DFT results

Crystal	Symmetry	Method	net magnetization [μB/atom]
CrK₂F₆	Fm-3m	PBE	0.22